Mo (molybdenum) (space group Im-3m), [1-11]-oriented step edge on the (110) face, non-reconstructed (6 5 -1) vicinal slab, 1 ML step height, 14.1 Å terrace width; PBEsol; E_step(unrelaxed) − E_step(relaxed) per step period: 177 meV; total coordination deficit per step period relative to the terraces (r_cut = 3.25 Å): 2; period along the step edge: 2.71 Å; h_step: 2.21 Å
Al3Sc (scandium trialuminide), {100}-microfaceted close-packed step (A step) on the (111) surface, L12 structure, unreconstructed, one layer high, from the vicinal (112) surface with terraces 6.7 Å wide, lowest-energy edge termination in PBEsol at midway chemical potentials, whose least coordinated atom is Sc with 7 neighbours, with 0.33 more Sc atoms per period than the crystal and its terraces would have; PBEsol; E_step(unrelaxed) − E_step(relaxed) per step period: 6 meV; total coordination deficit per step period relative to the terraces (r_cut = 3.46 Å): 4; period along the step edge: 5.76 Å; h_step: 2.35 Å
NiSi2, A step (close-packed, with a square microfacet) on the (111) surface, fluorite structure, unreconstructed, terrace ending in a whole Si-Ni-Si layer, one layer high, from the vicinal (335) surface with terraces 12.1 Å wide, lowest-energy edge termination in PBEsol at midway chemical potentials, whose least coordinated atom is Si with 5 neighbours, stoichiometric; PBEsol; E_step(unrelaxed) − E_step(relaxed) per step period: 236 meV; total coordination deficit per step period relative to the terraces (r_cut = 2.80 Å): 2.67; period along the step edge: 3.81 Å; h_step: 3.11 Å
WSi2 (tungsten disilicide), [1-10]-oriented step edge on the (110) face, C11b structure, unreconstructed, one layer high, from the vicinal (2 2 -1) surface with terraces 15.6 Å wide, lowest-energy edge termination in PBEsol at midway chemical potentials, whose least coordinated atom is Si with 5 neighbours, with 1 more Si atom per period than the crystal and its terraces would have; PBEsol; E_step(unrelaxed) − E_step(relaxed) per step period: 64 meV; total coordination deficit per step period relative to the terraces (r_cut = 3.13 Å): 4; period along the step edge: 4.53 Å; h_step: 2.27 Å
RuAl (space group Pm-3m), step along [011] on the Al-ended (100) surface, unreconstructed, one layer high, from the vicinal (5 -1 1) surface with terraces 10.5 Å wide, second lowest-energy edge termination in PBEsol at midway chemical potentials, whose least coordinated atom is Al with 4 neighbours, with 1 more Al atom per period than the crystal and its terraces would have; PBEsol; E_step(unrelaxed) − E_step(relaxed) per step period: -64 meV; total coordination deficit per step period relative to the terraces (r_cut = 3.09 Å): 12; period along the step edge: 4.21 Å; h_step: 2.98 Å
Ru (space group P63/mmc), close-packed steps (A and B in turn) on the (0001) surface, unreconstructed, one layer high, from the vicinal (01-14) surface with terraces 4.7 Å wide, mean of two alternating steps; PBEsol; E_step(unrelaxed) − E_step(relaxed) per step period: 101 meV; total coordination deficit per step period relative to the terraces (r_cut = 3.15 Å): 2; period along the step edge: 2.69 Å; h_step: 2.12 Å
Al (aluminum) (space group Fm-3m), [010]-oriented step edge on the (100) face, non-reconstructed (701) vicinal slab, 1 ML step height, 14.1 Å terrace width; PBEsol; E_step(unrelaxed) − E_step(relaxed) per step period: 55 meV; total coordination deficit per step period relative to the terraces (r_cut = 3.41 Å): 2; period along the step edge: 4.02 Å; h_step: 2.01 Å
Ir (space group Fm-3m), B step (close-packed, with a triangular microfacet) on the (111) surface, unreconstructed, one layer high, from the vicinal (331) surface with terraces 5.5 Å wide; PBEsol; E_step(unrelaxed) − E_step(relaxed) per step period: 181 meV; total coordination deficit per step period relative to the terraces (r_cut = 3.25 Å): 2; period along the step edge: 2.71 Å; h_step: 2.21 Å